{"compound": "Zn3Sb2P4", "space_group": "Pna21", "method": "r2SCAN+rVV10", "ΔHf [eV/atom]": -0.2}
{"compound": "monoclinic Ba2SrFeN3 (barium strontium iron nitride)", "space_group": "P21/m, #11", "method": "DFT-r2SCAN", "ΔHf [eV/atom]": -0.7}
{"compound": "monoclinic Mn2AlGe2 (manganese aluminum germanide)", "space_group": "C2/m, #12", "system": "nonmagnetic calculation", "method": "DFT-r2SCAN", "ΔHf [eV/atom]": 0.3}
{"compound": "monoclinic In2BiSb (indium bismuth antimonide)", "space_group": "P2/m, #10", "method": "r2SCAN+rVV10", "ΔHf [eV/atom]": -0.1}
{"compound": "Si5O(PO4)6", "space_group": "R-3", "method": "DFT-r2SCAN", "ΔHf [eV/atom]": -2.6}
{"compound": "orthorhombic NiAlAsSe", "space_group": "Pmmn, #59", "method": "r2SCAN+rVV10", "ΔHf [eV/atom]": -0.4}
{"compound": "Ag2ZnSnS3", "space_group": "Cm", "method": "r2SCAN+rVV10", "ΔHf [eV/atom]": -0.4}
{"compound": "cubic MgMn3Ni4Sb4 (magnesium manganese nickel antimonide)", "space_group": "P-43m, #215", "method": "DFT-r2SCAN", "ΔHf [eV/atom]": -0.4}